[DFT-PBEsol] NbYO4 (No. 13), (001) surface plane, 10.5 Å thick layer: mean nearest-neighbour (NN) spacing = 1.940 Å, slab thickness between the outermost nuclei = 9.873 Å, shortest interatomic distance = 1.831 Å
[DFT-PBEsol] full-Heusler AlFeCo2, (110) surface plane, 6.0 Å thick layer: mean nearest-neighbour (NN) spacing = 2.402 Å, slab thickness between the outermost nuclei = 4.249 Å, shortest interatomic distance = 2.382 Å
[DFT-PBEsol] ordered Zr0.5Ti0.5O2 (No. 31), (100) surface plane, 5.8 Å thick layer: mean nearest-neighbour (NN) spacing = 1.838 Å, slab thickness between the outermost nuclei = 5.121 Å, shortest interatomic distance = 1.800 Å
[DFT-PBEsol] pyrite IrS2, (001) surface plane, 11.3 Å thick layer: mean nearest-neighbour (NN) spacing = 2.304 Å, slab thickness between the outermost nuclei = 9.883 Å, shortest interatomic distance = 2.290 Å
[DFT-PBE] VTaC2 (R-3m), (11-20) surface, 4.6 Å film: mean nearest-neighbour (NN) spacing = 2.085 Å, slab thickness between the outermost nuclei = 3.128 Å, shortest interatomic distance = 1.994 Å
[DFT-PBE] ordered Hf0.5Zr0.5O2 (No. 11), (010) surface plane, 5.4 Å thick layer: mean nearest-neighbour (NN) spacing = 2.061 Å, slab thickness between the outermost nuclei = 4.822 Å, shortest interatomic distance = 1.996 Å
[DFT-PBEsol] Mg2Zn3S5 (R3m), (11-20) surface, 7.7 Å film: mean nearest-neighbour (NN) spacing = 2.304 Å, slab thickness between the outermost nuclei = 6.365 Å, shortest interatomic distance = 2.241 Å
[DFT-PBEsol] TaInO4, slab cut parallel to the (001) plane, ~8 Å thick, outermost O replaced by Te: mean nearest-neighbour (NN) spacing = 2.136 Å, geometric thickness (center to center of the outermost atoms) = 9.033 Å, distance from a substituted site to the nearest host atom in the film = 2.698 Å
[DFT-PBE] BiNaSe2 (No. 227), (001) surface plane, 12.1 Å thick layer: mean nearest-neighbour (NN) spacing = 2.867 Å, slab thickness between the outermost nuclei = 9.222 Å, shortest interatomic distance = 2.765 Å
[DFT-PBE] C40 TaSi2 (P6422), (0001) surface, 6.6 Å film: mean nearest-neighbour (NN) spacing = 2.614 Å, slab thickness between the outermost nuclei = 4.564 Å, shortest interatomic distance = 2.558 Å
[DFT-PBE] zinc-blende InSb (F-43m), (110) surface, 9.4 Å film: mean nearest-neighbour (NN) spacing = 2.857 Å, slab thickness between the outermost nuclei = 7.654 Å, shortest interatomic distance = 2.845 Å
[DFT-PBEsol] NiAs-type BiPt, (11-20) surface plane, 4.4 Å thick layer: mean nearest-neighbour (NN) spacing = 2.701 Å, slab thickness between the outermost nuclei = 2.717 Å, shortest interatomic distance = 2.701 Å